1. Zr$_{4}$HfO$_{10}$ (No. 71), at 12 GPa: PBEsol electron effective mass m* 0.74 mₑ
2. γ-P$_{3}$N$_{5}$ (No. 44), -3.6% (001) biaxial strain, out-of-plane dimension fixed: LDA electron effective mass m* 1.24 mₑ
3. HfTiZr$_{2}$S$_{8}$ (No. 21), -1.5% equibiaxial strain in (100): GFN1-xTB (tight binding) (remark: doubtful) electron effective mass m* 5.10 mₑ
4. ScGe$_{2}$SbTe$_{5}$ (No. 156): rev-vdW-DF2 electron effective mass m* 0.26 mₑ
5. InGa$_{4}$ScN$_{6}$ (No. 8), in the InGa$_{4}$AlN$_{6}$ lattice: PBEsol electron effective mass m* 0.20 mₑ
6. α-quartz SiO2 (P3121), +2.4% biaxial strain in the (0001) plane: PBEsol electron effective mass m* 0.51 mₑ [expt.: SiO2 (amorphous): electron mass = 0.5 m_e (film, tunnelling effective mass, thermally grown thin oxide, Fowler-Nordheim tunnelling)]
7. Al$_{8}$Se$_{5}$S$_{3}$ (No. 6): PBE+D3(BJ) (remark: doubtful) electron effective mass m* 0.49 mₑ
8. Ga4AlSb5 (I-4): PBEsol (remark: doubtful: the gap is so narrow that the bands may be inverted) electron effective mass m* 0.02 mₑ